Calculated properties

With r2SCAN+rVV10, we obtain for KNa(HNO3)4(NO3)2 (P1) a modulus of elasticity in shear of 7 GPa and an E-modulus of 19 GPa.
With r2SCAN+rVV10, we obtain for triclinic Sm4(HO2)(SeO3)4(OH)3·4H2O (No. 1) a modulus of elasticity in shear of 25 GPa and an E-modulus of 64 GPa.
Calculations on monoclinic NaLa23V7O44(PO4) (No. 6) with HSE06 (remark: the magnetic order is undecided) yield a maximum local magnetic moment of 1.44 Bohr magnetons, a saturation magnetisation μ_0M_s of 0.13 T and an E(lowest non-FM order) − E(FM) of 0.0 meV per magnetic atom.
With HSEsol, we obtain for MgCd15Zn16Te31S (Cm) a magnetization M of 0.00 μ_B/atom.